Calculations on Zn4ScAlO7 (P63/mmc) with MACE-MPA-0 (machine-learned potential) yield a bulk modulus of 155 GPa.
Calculations on Lu3TiSn2N2 (P3m1) with DFT-PBEsol yield a bulk modulus of 120 GPa.